First-principles data

1. a-SiO2 slab with 4.1 surface OH per nm², tricarbonyl(2,3-dimethylbutadiene)ruthenium adsorbed on a full inhibitor layer of trimethoxy(propyl)silane (bound by Si(nPr)(OMe)3 + H* → SiC5H13O2* + CH4O; 2.8 per nm²), 1.45 nm² surface unit cell, gas-phase pressure of 10 Pa: transition-state theory on optB88-vdW//r2SCAN+rVV10 (remark: not checked against measurements; one patch of a glass that a learned potential made; the slab has a lower form; with estimated vibrations) log₁₀ of the equilibrium fractional surface coverage of the undissociated molecule at 250 °C, reactions excluded -7.9